Calculated properties

Crystal & Space group & Theory & Magnetization M [μB per atom] \\
\hline
Mg2FeMoO6 & P1 & r²SCAN+U & 0.00 \\